Simulation summary

Q: What does r2SCAN+rVV10 shifted to the HSE06 gap give for PtSc7Br12 (No. 148)?
A: The refractive index at long wavelengths is 2.58, the electronic permittivity is 6.66, the refractive index at 589 nm is 2.50, the birefringence at long wavelengths is 0.154, the birefringence at 589 nm is 1.534 and the onset of direct absorption at 1 per μm is 1.29 eV.

Task: estimate the r2SCAN+rVV10 shifted to the HSE06 gap result for K3NdHo2Te6 (No. 12).
Answer: refractive index at long wavelengths 2.50, electronic permittivity 6.24, refractive index at 589 nm 2.80, birefringence at long wavelengths 0.178, birefringence at 589 nm 0.323 and onset of direct absorption at 1 per μm 2.81 eV

Q: What does r2SCAN+U+rVV10 shifted to the HSE06 gap give for CsTlFeBr4 (No. 11)?
A: The refractive index at long wavelengths is 1.89, the electronic permittivity is 3.58, the refractive index at 589 nm is 1.95, the birefringence at long wavelengths is 0.043, the birefringence at 589 nm is 0.046 and the Abbe number is 23.

Q: What does r2SCAN+rVV10 shifted to the HSE06 gap give for KNaMgCl4 (No. 11)?
A: The refractive index at long wavelengths is 1.58, the electronic permittivity is 2.49, the refractive index at 589 nm is 1.60, the birefringence at long wavelengths is 0.008, the birefringence at 589 nm is 0.008 and the Abbe number is 50.

Task: estimate the r2SCAN shifted to the HSE06 gap result for In6ReO12 (No. 148).
Answer: refractive index at long wavelengths 2.22, electronic permittivity 4.95, refractive index at 589 nm 2.15, birefringence at long wavelengths 0.054, birefringence at 589 nm 0.194 and onset of direct absorption at 1 per μm 1.57 eV

Task: estimate the r2SCAN shifted to the HSE06 gap result for BaU2O7 (I41/amd).
Answer: refractive index at long wavelengths 2.04, electronic permittivity 4.16, refractive index at 589 nm 2.09, birefringence at long wavelengths 0.259, birefringence at 589 nm 0.277 and Abbe number 28

Q: What does r2SCAN shifted to the HSE06 gap give for HfZrNi2Sn2 (No. 6)?
A: The refractive index at long wavelengths is 4.42, the electronic permittivity is 19.5, the refractive index at 589 nm is 4.26, the birefringence at long wavelengths is 0.001, the birefringence at 589 nm is 0.034 and the onset of direct absorption at 1 per μm is 1.23 eV.

Task: estimate the r2SCAN+rVV10 shifted to the HSE06 gap result for Rb2KOBr (No. 123).
Answer: refractive index at long wavelengths 1.66, electronic permittivity 2.76, refractive index at 589 nm 1.71, birefringence at long wavelengths 0.023, birefringence at 589 nm 0.008 and onset of direct absorption at 1 per μm 1.81 eV